fluorinated m-HfO₂(001) with 7.6 bridging F/nm², O atom (in C2H5O; bonded to C, and to Hf of the surface) of reacted Si(OEt)4 (split into C6H15O3Si (on Hf and O) and C2H5O (on Hf)), surface coverage 0.95 nm⁻² by HSE06 ΔSCF on r²SCAN+rVV10 geometries (remark: its lab check passed, but had no case like this; one of several forms of this termination; the surface is metastable, as it has a lower form; other products may be lower) -> BE(O 1s) relative to E_vac of the surface prior to adsorption (single-line experimental calibration) 536.41 eV, O 1s chemical shift referenced to the substrate's own O 1s line -0.07 eV
beta-Ga₂O₃ (010) (clean surface), surface O atom (bonded to 2 Ga, and to Si of the adsorbate; 0.1 Å above the adsorbate-free surface's top heavy atom) beside reacted trisilylamine (split into H8NSi3 (on Ga and O) and H (on Ga)), surface coverage 0.73 nm⁻² by HSE06 ΔSCF on r²SCAN+rVV10 geometries (remark: its lab check passed, but had no case like this; the surface is metastable, as it has a lower form; other products may be lower) -> BE(O 1s) relative to E_vac of the surface prior to adsorption (single-line experimental calibration) 537.58 eV, O 1s chemical shift referenced to the substrate's own O 1s line 1.29 eV